Calculated properties

compound	space group	case	method	remark	result
Mg2AlNbS6	R3	-	GGA-PBEsol	doubtful	harmonic mean of the directional hole effective masses 0.534 m_0
Si3P4	P63	-	DFT-LDA	doubtful: it includes the strain energy of another functional's geometry	E − E(I-43d) 38.53 meV/atom
YScTa2O8	P2	+1.5% equibiaxial strain in (010), other strain components zero	r²SCAN	-	mean in-plane stress σ_∥ (positive = tensile) 6.166 GPa
RuSTe	Cm	(001) plane strained biaxially by +2%	GGA-PBEsol	-	longest center-to-vertex distance in the Te coordination polyhedron 2.871 Å; relative change in the (001) interplanar spacing -1.975 %
ordered AlSb0.25P0.25As0.5	Pm	(001) plane strained biaxially by -1%	PET-OMat-S (machine-learned potential)	without LO-TO splitting	ω_max(Γ) 394 cm-1
VSi3C4	P3m1	-	MACE-MPA-0 (machine-learned potential)	-	volume 10.9 Å³ per atom
NiSc	Pm-3m	-	WC	-	Fermi velocity averaged over the Fermi surface 6.108 10⁵ m/s
AuHgSn8	C222	[100] axis strained uniaxially by -0.8%	PET-MAD-S 1.6 (machine-learned potential)	-	volume 26.4 Å³ per atom
GaBP2	P-4m2	-	RPBE+D3	without LO-TO splitting	ω_max(Γ) 673 cm-1
In4B2As3Sb3	C2	-	r²SCAN	-	E_form -0.02 eV/atom
PbLa2TiO6	R-3	pressurized to 1.5 GPa	GGA-PBE	-	unit-cell parameter a 6.106 Å; cell length c 14.07 Å; volumetric mass density 6.896 g/cc; mean NN distance 2.116 Å; distance from lanthanum to the closest atom in its first coordination shell 2.362 Å; longest center-to-vertex distance in the La coordination polyhedron 2.587 Å
InB5As2Sb4	P3m1	-	r²SCAN	-	computed bandgap energy 0.00 eV